Simulation summary

According to transition-state theory on RPBE with r2SCAN+rVV10's prefactor, a single Al adatom on Mg(0001) (remark: the same calculation in r2SCAN+rVV10 missed its lab check on barriers; the prefactor is assumed, and may be tenfold off) has a rate constant k_ex(25 °C) per path for exchange with a surface atom of 36000 s⁻¹, a rate constant k_ex(100 °C) per path for exchange with a surface atom of 1.3e+06 s⁻¹, a rate constant k_ex(250 °C) per path for exchange with a surface atom of 8.3e+07 s⁻¹ and a rate constant k_ex(400 °C) per path for exchange with a surface atom of 8.2e+08 s⁻¹.
At the transition-state theory on RPBE with r2SCAN+rVV10's prefactor level, a single Cu adatom on the Zn(0001) surface (remark: the same calculation in r2SCAN+rVV10 missed its lab check on barriers; the prefactor is assumed, and may be tenfold off) shows a rate constant k_ex(25 °C) per path for exchange with a surface atom of 7.7e+06 s⁻¹, a rate constant k_ex(100 °C) per path for exchange with a surface atom of 9.6e+07 s⁻¹, a rate constant k_ex(250 °C) per path for exchange with a surface atom of 1.7e+09 s⁻¹ and a rate constant k_ex(400 °C) per path for exchange with a surface atom of 8.5e+09 s⁻¹.
At the transition-state theory on r2SCAN+rVV10 level, an adsorbed Pt monomer on Au(111) stretched biaxially by 3% (remark: not checked against measurements; the prefactor is assumed, and may be tenfold off) shows a rate constant k_ex(25 °C) per path for exchange with a surface atom of 2100 s⁻¹, a rate constant k_ex(100 °C) per path for exchange with a surface atom of 140000 s⁻¹, a rate constant k_ex(250 °C) per path for exchange with a surface atom of 1.7e+07 s⁻¹ and a rate constant k_ex(400 °C) per path for exchange with a surface atom of 2.4e+08 s⁻¹.
According to transition-state theory on RPBE with r2SCAN+rVV10's prefactor, a single Co atom adsorbed on Cu(110) at a biaxial strain of −1.5% (remark: not checked against measurements; the prefactor is assumed, and may be tenfold off) has a rate constant k_ex(25 °C) per path for exchange with a surface atom of 1.3e+08 s⁻¹, a rate constant k_ex(100 °C) per path for exchange with a surface atom of 9.9e+08 s⁻¹, a rate constant k_ex(250 °C) per path for exchange with a surface atom of 9.9e+09 s⁻¹ and a rate constant k_ex(400 °C) per path for exchange with a surface atom of 3.5e+10 s⁻¹.